DFT results

## reduced-density amorphous InGaZnO4 (ρ = 5.53 g cm⁻³), O atom (bonded to 2 In, 1 Ga and 1 Zn at 1.87 to 2.43 Å), pristine, quenched model 4
r2SCAN with semicore states results
remark: such values missed their lab check; a learned potential made the glass
C_Q(¹⁷O): -2.72 MHz